| Crystal | Space group | Method | Mean Bader basin volume (Fr) [Å³] | Mean Bader basin volume (Rb) [Å³] | Mean Bader basin volume (H) [Å³] |
|---|---|---|---|---|---|
| Fr2RbH3 | I4/mmm, no. 139 | r²SCAN+rVV10 | 45.6 | 33.2 | 19.9 |